At the HISS level, a N3≡Si• dangling bond near the Si$_3$N$_4$/Al$_{0.25}$Ga$_{0.75}$N polar-face interfaces (5.1 Å into the amorphous Si3N4 from interface 2, the N face, (000-1), of Al0.25Ga0.75N against Si3N4, total charge +1, reaction: Si-H + H on an anion → bare Si + H2) (remark: one path at one site in one model; the H2 is bound to the site; the reactants have a lower arrangement; not checked against measurements) shows an energy of the initial state relative to the neutral dangling bond alone, H2 in the gas and a hole at the valence edge of Al0.25Ga0.75N of -3.92 eV.
At the hybrid DFT (HSE06) level, an N dangling bond (backed by three Ga) near the interface of Al2O3 on Al0.25Ga0.75N(0001) (1.0 Å into the Al0.25Ga0.75N from interface 2, the N face, (000-1), of Al0.25Ga0.75N against Al2O3, total charge +1, reaction: among the atoms of N-H + H on an anion, a step that breaks N-H and O-H and forms N-H and O-H) (remark: one path at one site in one model; not checked against measurements) shows an energy of the initial state relative to the neutral dangling bond alone, H2 in the gas and a hole at the valence edge of Al0.25Ga0.75N of -4.17 eV and an energy of the final state relative to the neutral dangling bond alone, H2 in the gas and a hole at the valence edge of Al0.25Ga0.75N of -4.17 eV.